Calculated properties

We ran r2SCAN meta-GGA on Y2Sc4Ge3O2 (#139) and found that its reflectance (450 nm) is 41 %, its reflectance (550 nm) is 40 %, its reflectance (633 nm) is 41 % and its reflectance (650 nm) is 41 %.
When NaBiNiO4 (#74) is calculated with r2SCAN+U, the nearest neighbours (Bi–O) is 2.06 Å, the nearest neighbours (Ni–O) is 2.11 Å and the nearest neighbours (Na–O) is 2.19 Å.